Simulation summary

According to r²SCAN, Sr₂IrGe [Amm2] has an average volume per atom of 28.1 Å³ per atom.